Calculated properties

Within SevenNet-l3i5 (machine-learned potential), a HfTaSi(010) slab (Ima2, #46) (film thickness 6.3 Å) is found to have a surface energy of 2.39 J m-2.
a NiCuSb2(11-20) slab (P-3m1, #164) (film thickness 8.1 Å) was studied in DFT (r2SCAN), where its surface energy equals 0.83 J m-2.
Within optB88-vdW, an orthorhombic dimolybdenum carbide(010) slab (film thickness 12.1 Å) (remark: doubtful: it includes the strain energy of another functional's geometry) is found to have a surface energy of 3.17 J m-2.
Within DFT (LDA), a Ti2Pt2GeSi(11-20) slab (R3m, #160) (film thickness 8.3 Å) (remark: doubtful: it includes the strain energy of another functional's geometry) is found to have a surface energy of 2.32 J m-2.
Within DFT (PBE), a Ni2GeSi(110) slab (Pmm2, #25) (film thickness 4.5 Å) (remark: doubtful: it includes the strain energy of another functional's geometry) is found to have a surface energy of 0.91 J m-2.
an eta-AuSn4(001) slab (Ccce, #68) (film thickness 9.8 Å) was studied in DFT (r2SCAN), where its surface energy equals 0.44 J m-2.
Within WC, a Ga2AlNP2(11-20) slab (P3m1, #156) (film thickness 3.6 Å) (remark: doubtful: it includes the strain energy of another functional's geometry) is found to have a surface energy of 0.54 J m-2.
Within DFT (PBEsol), a TaZrCu(100) slab (I4mm, #107) (film thickness 4.3 Å) is found to have a surface energy of 2.30 J m-2.